First-principles data

A top Sn atom (originally bonded to 6 F) carrying 2 CH3CN on SnF4(001) surface (in-plane supercell area: 1.65 nm2) was studied in r2SCAN+rVV10 (remark: a state may be metastable), where its net Bader charge on the Sn atom equals 2.85 e, its combined Bader charge of the ligands equals 0.30 e, its distance the Sn atom is displaced outwards equals 0.25 angstrom, its shortest Sn-surface bond distance, d_min equals 2.01 angstrom and its number of surface bonds retained by the Sn atom equals 4. Within r2SCAN+rVV10, the Sn_Sb defect in orthorhombic Sb2Se3 (No. 62) (Wyckoff position 4c, coordinated by 5 Se at an average distance of 2.84 Å) (remark: this charge state isn't settled) is found to have a Q_Bader(Sn), q = +1 of 1.27 e and a Q_Bader(Sn), q = -1 of 0.93 e.